We ran derived from G₀W₀@r²SCAN on AlSb (space group F-43m) (start: r²SCAN) and found that its computed absolute difference between the G0W0 band gap and 0.95 eV is 1.04 eV.
We ran derived from G₀W₀@r²SCAN on SnSb2Br2 (space group No. 166) (start: r²SCAN) and found that its computed absolute difference between the G0W0 band gap and 0.95 eV is 0.09 eV.
We ran derived from G₀W₀@r²SCAN on InAlSb2 (space group No. 160) (start: r²SCAN) and found that its computed absolute difference between the G0W0 band gap and 0.95 eV is 0.35 eV.
When alpha-GeTe (space group R3m) (start: r²SCAN) is calculated with derived from G₀W₀@r²SCAN, the computed absolute difference between the G0W0 band gap and 0.95 eV is 0.15 eV.